DFT results

## Ge5Si [P31m], Ga substituting for Si, 1 in 6
rev-vdW-DF2 results
theoretical gap between filled and empty levels: 0.000 eV

## WSnS4 [Cm], sheet, 1 layer
r2SCAN+rVV10 results
mean distance to the nearest neighbour: 2.445 Å
height between the outermost atoms: 3.111 Å
lattice constant a: 3.353 Å
lattice constant b: 6.247 Å

## ordered In<sub>0.5</sub>Al<sub>0.5</sub>P<sub>0.25</sub>As<sub>0.75</sub> [Cmm2, No. 35]
DFT-LDA results
hole mass (harmonic mean over directions): 0.154 m_e

## Mg<sub>2</sub>Ir<sub>2</sub>LiZn<sub>3</sub> [C222, No. 21]
PET-OMAD-S (machine-learned potential) results
elastic Debye temperature: 307.9 K

## Hf<sub>2</sub>CrN<sub>3</sub> [P-3m1, No. 164], Mn<sub>Cr</sub>, 1-in-8 replacement
r2SCAN meta-GGA results
substitution energy: 0.06 eV

## elpasolite-type Rb<sub>2</sub>NaAlF<sub>6</sub>, vanadium replacing Al, 1-in-4 replacement
r2SCAN meta-GGA results
remark: doubtful: the run may have ended in a false, metastable or unconverged electronic or spin state
substitution energy: 2.81 eV

## Ag<sub>6</sub>TeO<sub>6</sub> [R-3, No. 148]
MACE-MPA-0 (machine-learned potential) results
remark: without LO-TO splitting
highest zone-center phonon: 542 cm-1

## D022 VAl<sub>3</sub> [I4/mmm, No. 139], Sc<sub>Al</sub> (site 1 of 2), 1-in-27 replacement
HSE06 hybrid DFT results
remark: doubtful: the average over energy may be far from the value at the Fermi level itself, and can even change the other way
density of states within about 0.4 eV of the Fermi level: 0.189 states/eV per atom

## BaAu [Pnma, No. 62], (100) surface plane, 8.3 Å thick
HSE06 hybrid DFT results
remark: doubtful: it includes the strain energy of another functional's geometry
surface energy: 0.51 J/m2

## NbV<sub>2</sub> [Fd-3m, No. 227], Ti<sub>Nb</sub>, 1-in-8 replacement
MS-B86bl results
density of states within about 0.4 eV of the Fermi level: 1.347 states/eV per atom

## TiFeIrIn [F-43m, No. 216], Pt<sub>Ir</sub>, 1-in-8 replacement
GGA-PBEsol results
density of states within about 0.4 eV of the Fermi level: 0.459 states/eV per atom
spin polarisation near the Fermi level: 7.63 %
net spin moment of the cell: 0.121 μB
largest spin moment on one atom: 0.908 μB

## BaRh2In [P63/mmc]
r2SCAN meta-GGA results
density of states within about 0.2 eV of the Fermi level: 0.712 states/eV per atom